First-principles data

SnBaO2 (space group C2/c, monoclinic) by DD-r²SCANH with spin-orbit coupling => smallest vertical gap relative to the band gap Eg, both from DD-r2SCANH 0.07 eV
BiNaSe2 (space group R-3m, rhombohedral) by r²SCAN => incompressibility 38 GPa
breithauptite (nickel antimonide) (space group P63/mmc, hexagonal) by r²SCAN => elastic shear modulus 59 GPa, E 153 GPa
Ga2Ag6Ca (space group P4/mmm, tetragonal) by r²SCAN => magnetization M 0.00 μB per atom
CsCl-type TlLa(111) (space group Pm-3m, cubic) by r²SCAN+rVV10 => vacuum work function 3.42 eV
Ba3In2P4 (space group C2/c) by HSE06 with spin-orbit coupling => Eg,dir − Eg (HSE06+SOC) 0.00 eV, Eg(HSE06) − Eg(HSE06+SOC) 0.01 eV
V6GaSn (space group Pm-3), (100) surface by r²SCAN => surface energy 1.96 J/m^2
Zn16Si15CAs16P16 (space group C2, monoclinic) by r²SCANh => E_form -0.30 eV atom⁻¹